Calculated properties

Calculations on UAs2 (P4/nmm) with HSE06 yield a DOS near EF (about ±0.2 eV) of 0.230 states/eV per atom, a spin polarization near EF of 6.68 % and a largest single-site spin moment (m_max) of 1.904 Bohr magnetons. In the lab, it shows an ordered moment of 1.6 μB (for U, 4.2 K). Calculations on 2H-NbS2 (P63/mmc) (+1.5% uniaxial strain along [1-100], other dimensions held) with r2SCAN+D3(BJ) yield a DOS near EF (about ±0.2 eV) of 0.911 states/eV per atom, an energy relative to the unstrained structure of 2.261 meV per atom and an applied uniaxial stress (σ > 0 for tension) of 2.735 GPa. With AM05, we obtain for La2BiAs (P4/mmm) (at 1.5 GPa) a DOS near EF (about ±0.2 eV) of 0.123 states/eV per atom. With HSE06, we obtain for Pd3Cu7 (C2/m) (+2.4% uniaxial strain along [001], other dimensions held) a DOS near EF (about ±0.2 eV) of 0.209 states/eV per atom, an energy relative to the unstrained structure of 5.213 meV per atom and an applied uniaxial stress (σ > 0 for tension) of 5.168 GPa. Calculations on Co4Ga3Pb (P4/mmm) with PBEsol yield a DOS near EF (about ±0.2 eV) of 0.618 states/eV per atom, a spin polarization near EF of -1.21 %, a largest single-site spin moment (m_max) of 0.555 Bohr magnetons and an orbital moment m_orb of the most strongly magnetic element of 0.024 Bohr magnetons. Calculations on ordered Ta0.5Nb0.5Cr2Mo (P-4m2) with PBEsol yield a DOS near EF (about ±0.2 eV) of 0.537 states/eV per atom. With LDA, we obtain for WC-type RuB (at 4.5 GPa) a DOS near EF (about ±0.2 eV) of 0.259 states/eV per atom and an average vF of 6.944 10⁵ m/s. Calculations on Cr5Mo2 (I4/mmm) with PBEsol yield a DOS near EF (about ±0.2 eV) of 0.772 states/eV per atom. Calculations on Sc3PtAu2 (P4/mmm) (on the lattice of Sc3PtNi2) with PBEsol (remark: doubtful) yield a DOS near EF (about ±0.2 eV) of 0.734 states/eV per atom. With PBEsol, we obtain for Co3NiAl2 (Cm) (-1.6% biaxial strain in the (100) plane) a DOS near EF (about ±0.2 eV) of 1.101 states/eV per atom, a spin polarization near EF of -34.04 %, a largest single-site spin moment (m_max) of 0.894 Bohr magnetons, an energy relative to the unstrained structure of 1.749 meV per atom and a mean biaxial stress (tension positive) of -1.768 GPa. With LAK, we obtain for Zr2HgAl (P4/mmm) a DOS near EF (about ±0.2 eV) of 0.683 states/eV per atom and an average vF of 4.267 10⁵ m/s. With v2-sregTM, we obtain for HgRhSi2 (P4/nmm) a DOS near EF (about ±0.2 eV) of 0.296 states/eV per atom. With r2SCAN-L, we obtain for WMo2Ni (R-3m) a DOS near EF (about ±0.2 eV) of 0.932 states/eV per atom and an average vF of 4.223 10⁵ m/s. With r2SCAN+SOC, we obtain for La4Zn2Al (R-3m) a DOS near EF (about ±0.2 eV) of 0.975 states/eV per atom. Calculations on Mn2Ga2Si (P-3m1) with WC yield a DOS near EF (about ±0.2 eV) of 0.597 states/eV per atom, a spin polarization near EF of 31.57 % and a largest single-site spin moment (m_max) of 1.809 Bohr magnetons. With r2SCAN, we obtain for MgYAu2 (P4/mmm) a DOS near EF (about ±0.2 eV) of 0.449 states/eV per atom, an average vF of 7.558 10⁵ m/s, an arithmetic mean of the Voigt and Reuss shear moduli of 32.08 GPa, an E_Hill of 85.67 GPa, an energy relative to the P63/mmc phase of 60.60 meV per atom and a ν (Hill average) of 0.335.